Calculated properties

transition-state theory on HSE06-D3(BJ)//r2SCAN+rVV10 predicts that the reaction Ge2H6 → Ge2H5* + H* (with the H going to the surface's O, opening one of the surface's Si-O bonds) on amorphous SiO$_2$ after drying, with exposed, strained Si and a free OH coverage of 1.4 per nm² (1.45 nm² cell, gas at 10 Pa) (remark: r2SCAN+rVV10 missed its lab check on sticking probabilities; one patch of a glass that a learned potential made; the slab has a lower form) has an Arrhenius activation energy of the reaction from the adsorbed state at 250 °C of 1.33 eV, a log10 k$_{fwd}$ (k$_{fwd}$ in s⁻¹, adsorbed reactant) at 250 °C of -0.1, a log10 k$_r$ (reverse reaction, k$_r$ in s⁻¹) at 250 °C of -6.7 and a log10 of the probability of reaction per gas-surface collision at 250 °C of -10.5.